We ran HSE on orthorhombic InTiF<sub>5</sub> (space group No. 44) (remark: doubtful) and found that its effective mass of electrons is 3.17 m₀.
When monoclinic ordered Mg<sub>0.25</sub>Cd<sub>0.5</sub>Zn<sub>0.25</sub>O (space group No. 10) is calculated with MVS, the computed widest band gap in the vicinity of the Fermi level is 1.272 eV and the computed E<sub>LUMO</sub> − E<sub>HOMO</sub> is 1.272 eV.
When the (110) face of tetragonal calcium silicon nitride (CaSiN<sub>2</sub>) (space group No. 122) (thickness t = 3.7 Å) is calculated with r²SCAN, the valence band maximum below the vacuum level is 4.34 eV.
We ran MS0 on cubic Mg<sub>2</sub>AuAg (space group No. 225) and found that its N(E) within ~0.4 eV of E<sub>F</sub> is 0.267 states/eV per atom.
We ran r²SCAN on barium replacing cesium in tetragonal CsAgCl<sub>3</sub> (space group No. 139) (substituted fraction x = 1/6) and found that its energy of substitution is -3.28 eV.
We ran PET-OMat-S (machine-learned potential) on the neutral nickel vacancy in tetragonal nickel disilicide (NiSi<sub>2</sub>) (space group No. 139) (24-atom supercell at -0.75% equibiaxial strain parallel to (001), Ni-rich growth conditions) and found that its ΔE<sub>f</sub> is 2.33 eV.
We ran LDA on a (100)-oriented tetragonal Co<sub>2</sub>Ni surface (space group No. 139) (thickness t = 4.9 Å) and found that its magnetic moment is 1.36 μ_B/atom.
We ran WC on the (100) surface of BiInSe3 (space group Pnma) (9.8 Å film) and found that its valence band maximum below the vacuum level is 6.01 eV.
When monoclinic ordered Cd<sub>0.2</sub>Hg<sub>0.2</sub>Zn<sub>0.6</sub>S (space group No. 6) is calculated with HSE, the computed E<sub>g</sub> is 2.11 eV.
When a (11-20)-oriented rhombohedral PtAg<sub>3</sub> surface (space group No. 166) (thickness t = 7.0 Å) is calculated with HSE, the computed E<sub>g</sub> is 0.00 eV.
When Pb substituting for Sb (site 1 of 2) in Sc8SnSb5 (space group I-4) (1 in 10) is calculated with HSE, the energy of substitution is 1.05 eV.
We ran r²SCAN on tetragonal TiVC (space group No. 119) and found that its lattice parameter a is 4.126 angstrom and its c-axis length is 8.613 angstrom.
We ran r2SCAN+SOC on a neutral copper-on-lanthanum antisite in orthorhombic La<sub>2</sub>Ir<sub>3</sub>CuAl<sub>4</sub> (space group No. 21) (supercell size: 30 atoms) and found that its N(E) within ~0.4 eV of E<sub>F</sub> is 0.558 states/eV per atom.
When a sheet of Th2S2SeH2 is calculated with r2SCAN+D4, the computed widest band gap in the vicinity of the Fermi level is 3.115 eV and the computed E<sub>LUMO</sub> − E<sub>HOMO</sub> is 3.115 eV.
When a (010)-oriented monoclinic Sc<sub>6</sub>GeTe<sub>5</sub> surface (space group No. 12) (thickness t = 6.1 Å) is calculated with HSEsol (remark: doubtful: it includes the strain energy of another functional's geometry), the γ<sub>surf</sub> is 0.72 J m-2.
We ran GGA-PBEsol on a slab cut parallel to the (100) plane of Pb<sub>4</sub>CdTe<sub>5</sub> (approximately 8 Å thick, {322} in cubic notation) and found that its E<sub>vac</sub> − E<sub>CBM</sub> is 4.13 eV.